When the band of the Si-O stretch of OH bonded to Si (one mode per cell) at the reacting site after the step O-HfCl3* + MeOH → O-HfCl2(OMe)* + HCl (earlier: HfCl4 binds at O-H and loses Cl as HCl) on (101)-oriented alpha-cristobalite SiO2 with 4.9 Q3 Si-OH surface sites per nm² (slab model with a cell area of 1.6 nm²) is calculated with GGA-PBEsol (remark: not checked against measurements; the product may have lower forms), the infrared band strength per cell for out-of-plane polarisation is 45 km/mol.

When S on O's site next to interstitial Li in monoclinic HfO2 (space group P21/c) (charge +1, on the O site with 3 Hf at 2.04 to 2.14 Å, atom: S with 5 Hf at 2.37 to 3.27 Å, 7 O at 2.66 to 2.98 Å and 1 Li at 2.68 Å, part of the defect) is calculated with HSE06 ΔSCF on r2SCAN geometries (remark: such values missed their lab check, which had only other elements), the ΔE_B(S 2p) relative to S_O (q = 0) is 0.27 eV.